crystal, symmetry, method, density ρ [g/cm^3], E_hull (compound itself excluded from the hull) [meV atom⁻¹], energy of cohesion [eV atom⁻¹], density of states at the Fermi energy [per eV per atom]
TiMn6Al5 intermetallic, Immm, r2SCAN meta-GGA, 4.97, 16, 3.81, 0.46